When gaseous SiMe3(nPr) (name: trimethyl(propyl)silane) is calculated with PBE0-D3(BJ)//ωB97X-D3(BJ) (remark: not checked against measurements), the vertical ionization energy is 9.56 eV and the adiabatic ionization energy is 8.61 eV. We ran r2SCAN-D4//ωB97X-D3(BJ) on gaseous In(C5Me5) (name: (pentamethylcyclopentadienyl)indium) (remark: not checked against measurements) and found that its vertical ionization energy is 7.22 eV and its adiabatic ionization energy is 6.75 eV.